Computed values

the aqueous cleavage of the Si-O bond of Si(OH)F2-OSiH3 (a cluster model of SiO2) by HF2⁻, 1 further explicit water, etchant at 1 mol/L, associative path
functional: DLPNO-CCSD(T)/CBS//B3LYP-D4 plus ωB97M-V/SMD solvation
remark: this method missed its lab check; with so few waters the separated reactants lie too high, so the etchant seems too reactive
Gibbs free energy of the reactant complex relative to the separated reactants at 25 °C: 10.3 kJ mol⁻¹
ΔG_TS1 referenced to the separate reactants (Si–F bond making and H transfer, T = 25 °C): 22.5 kJ mol⁻¹
relative Gibbs energy of the intermediate adduct (25 °C, separated reactants taken as zero): -9.2 kJ mol⁻¹
Gibbs free energy of TS2 (Si–O bond cleavage with H transfer) relative to the separated reactants at 25 °C: 32.4 kJ mol⁻¹
ΔG of the product complex vs. separated reactants (25 °C): -26.7 kJ mol⁻¹

the aqueous cleavage of the B-N bond of B(OH)2-NHB(NH2)2 (a cluster model of boron nitride) by water (helped by H3PO4), 3 further explicit waters, etchant at 1 mol/L, associative path
functional: ωB97M-V/C-PCM//B3LYP-D4
remark: this method missed its lab check
Gibbs free energy of the reactant complex relative to the separated reactants at 25 °C: -1.2 kJ mol⁻¹
ΔG of TS1 for B-O bond formation at 25 °C with respect to the separate reactants: 45.4 kJ mol⁻¹
ΔG(INT1, adduct) at 25 °C relative to separated reactants: 32.9 kJ mol⁻¹
Gibbs energy ΔG of the 2nd intermediate (addition complex) relative to the infinitely separated reactants at 25 °C: 7.7 kJ mol⁻¹
ΔG‡ for B-N bond cleavage via TS3 measured from the separated reactants at 25 °C: 36.4 kJ mol⁻¹
ΔG of the product complex vs. separated reactants (25 °C): -12.8 kJ mol⁻¹

the aqueous cleavage of the Si-O bond of SiF3-OSiH3 (a cluster model of SiO2) by H2F3⁻, 3 further explicit waters, etchant at 1 mol/L, associative path
functional: ωB97M-V/SMD//B3LYP-D4
remark: this method missed its lab check
Gibbs free energy of the reactant complex relative to the separated reactants at 25 °C: 19.2 kJ mol⁻¹
ΔG of TS1 for Si-F bond formation at 25 °C with respect to the separate reactants: 21.8 kJ mol⁻¹
ΔG(INT1, adduct) at 25 °C relative to separated reactants: -23.5 kJ mol⁻¹
ΔG‡ of TS2 measured from the separated reactants at 25 °C (Si–F formation with 3 H transfers): 1.1 kJ mol⁻¹
Gibbs energy ΔG of the 2nd intermediate (addition complex) relative to the infinitely separated reactants at 25 °C: -35.0 kJ mol⁻¹
Gibbs free energy change for forming the third intermediate (adduct) from the isolated reactants at 25 °C: -35.6 kJ mol⁻¹

aqueous cleavage of the Si-N bond of SiCl(OH)2-NHSiH3 (a cluster model of nitride with leftover Cl) by F⁻, 3 further explicit waters, etchant at 1 mol/L, associative path
functional: ωB97M-V/C-PCM//B3LYP-D4
remark: this method missed its lab check
Gibbs free energy of the reactant complex relative to the separated reactants at 25 °C: 3.1 kJ mol⁻¹
ΔG of TS1 for Si-F bond formation at 25 °C with respect to the separate reactants: 21.8 kJ mol⁻¹
relative Gibbs energy of the intermediate adduct (25 °C, separated reactants taken as zero): -22.6 kJ mol⁻¹
relative Gibbs energy of TS2 at 25 °C (Si-N cleavage and 2 H transfers, separated reactants set to zero): 71.1 kJ mol⁻¹
ΔG of the product complex vs. separated reactants (25 °C): -39.7 kJ mol⁻¹